First-principles data

| crystal | symmetry | system | method | result |
|---|---|---|---|---|
| Zn3Ni3Co2Se8 | P-4, no. 81 | transition: Curie | r2SCAN linear response, mean field | TC^MFA (linear response) 486 K |
| double perovskite Ca2CrOsO6 | - | transition: Curie | r2SCAN linear response | TC^MFA (linear response) 517 K; linear-response Curie–Weiss temperature ΘCW -563 K; energy width of the spin-wave dispersion from a linear-response (LR) calculation 112 meV |
| Li2MnSiO4 (lithium manganese silicate) | P1, no. 1 | transition: Curie | r2SCAN linear response, mean field | TC^MFA (linear response) 199 K |
| Fe3Ni4As4 | I-42m | transition: Curie | r2SCAN linear response | TC^MFA (linear response) 848 K; linear-response Curie–Weiss temperature ΘCW 848 K; energy width of the spin-wave dispersion from a linear-response (LR) calculation 154 meV; Dsw (linear response) 344 meV Å² |